formula	symmetry	system	method	remark	result
Li₃AsO₄ (lithium arsenate)	P4̄3n, No. 218	(001) in-plane biaxial strain of +3%	LDA	-	hole mass (harmonic mean over directions) 1.744 m_e; energy relative to the unstrained cell 8.465 meV/atom; mean in-plane stress, positive in tension 4.309 GPa
demicheleite-(Br) (bismuth sulfobromide)	-	(010) biaxial strain, ε∥ = +3.6%, ε⊥ = 0	LDA	doubtful	hole mass (harmonic mean over directions) 1.567 m_e
Mg₂HgCdSe₄ (magnesium mercury cadmium selenide)	P3m1, No. 156	-	WC	-	hole mass (harmonic mean over directions) 0.204 m_e
CuNCO	P2₁/m, No. 11	-	rev-vdW-DF2	doubtful: it relaxed to a cell whose proportions differ from the given one's by over 8%	hole mass (harmonic mean over directions) 1.680 m_e
HfPtSnS₆ (hafnium platinum tin sulfide)	Cm, No. 8	-	TM	-	hole mass (harmonic mean over directions) 1.206 m_e
C₂H₆Zn	P2₁/c, No. 14	P = 2 GPa	rMGGAC	doubtful	hole mass (harmonic mean over directions) 1.942 m_e
RbBe₄P₃ (rubidium beryllium phosphide)	R3̄m, No. 166	-	PBEsol	-	hole mass (harmonic mean over directions) 0.399 m_e
CsLi₂I₃ (cesium lithium iodide)	P4̄m2, No. 115	-	PBEsol	doubtful	hole mass (harmonic mean over directions) 1.302 m_e
C₂₆H₈F₄N₄S₂	P2₁/c, No. 14	-	LDA	doubtful: the gap is so narrow that the bands may be inverted	hole mass (harmonic mean over directions) 4.474 m_e
Pb₄CdS₃Se₂	I4mm, No. 107	-	revTPSS	-	hole mass (harmonic mean over directions) 0.237 m_e
LiBiO₃ (lithium bismuthate)	R3c, No. 161	-	PBEsol	-	hole mass (harmonic mean over directions) 1.956 m_e; shear modulus (Hill average) 66.57 GPa; Young's modulus (Hill average) 162.5 GPa; elastic constant C11 177.7 GPa; elastic constant C12 47.34 GPa
Ge₂Sn₃ZnO₆	P4mm, No. 99	P = 2 GPa	rVV10	-	hole mass (harmonic mean over directions) 1.353 m_e
Li₂CdTe₂ (lithium cadmium telluride)	P2₁/m, No. 11	P = 0.5 GPa	r²SCAN+rVV10	-	hole mass (harmonic mean over directions) 0.439 m_e
PbSnS₃ (lead tin sulfide)	Cmcm, No. 63	-	PBEsol	-	hole mass (harmonic mean over directions) 0.473 m_e; shear modulus (Hill average) 25.51 GPa; Young's modulus (Hill average) 65.55 GPa; Poisson's ratio (Hill average) 0.285; longitudinal speed of sound in a polycrystal 3.707 km/s
Sr-Hg-Pb compound Sr₄HgPb₂	R3̄m, No. 166	-	LDA	doubtful: the gap is so narrow that the bands may be inverted	hole mass (harmonic mean over directions) 0.095 m_e
CsIF₂	P6₃/mmc, No. 194	-	PBEsol	-	hole mass (harmonic mean over directions) 1.876 m_e; elastic constant C11 18.46 GPa; elastic constant C12 10.88 GPa; elastic constant C13 11.03 GPa; elastic constant C33 16.15 GPa
Ba₂AgSbO₆	I4/m, No. 87	uniaxial strain ε = +2.4% along [001]	HLE17	doubtful	hole mass (harmonic mean over directions) 4.163 m_e
Sr₄Sb₂S	I4/mmm, No. 139	-	LDA	-	hole mass (harmonic mean over directions) 0.267 m_e
C₄H₉PO₄S	Pc, No. 7	-	r²SCAN+D3(BJ)	-	hole mass (harmonic mean over directions) 1.753 m_e
La2YIn3Te6	C2/m	-	MVS	-	hole mass (harmonic mean over directions) 0.222 m_e
β-vanadium(V) oxide	P2₁/m, No. 11	uniaxial [010] strain of +3%, laterally clamped	rev-vdW-DF2	-	hole mass (harmonic mean over directions) 2.497 m_e; energy relative to the unstrained cell 7.510 meV/atom; uniaxial stress, positive in tension 7.308 GPa
Ga2TeSe4	I4/m	-1% uniaxial strain along [001]	SCAN+rVV10	-	hole mass (harmonic mean over directions) 0.870 m_e; energy relative to the unstrained cell 0.684 meV/atom; uniaxial stress, positive in tension -0.962 GPa
Ga₄Al₄Te₃SeS₄	P3m1, No. 156	uniaxial strain ε = -3% along [112̄0]	rev-vdW-DF2	doubtful	hole mass (harmonic mean over directions) 0.257 m_e
H₂CdF₄	C2/m, No. 12	-	rev-vdW-DF2	-	hole mass (harmonic mean over directions) 2.769 m_e